With PBE-D4, we obtain for Cu on B in LAU-type silica with 4 Ge a binding energy of CO of 191 kJ/mol, a binding energy of CO₂ of 49.8 kJ/mol, a calculated density of 2.42 g/cm³ and a D_f of 3.4 Å.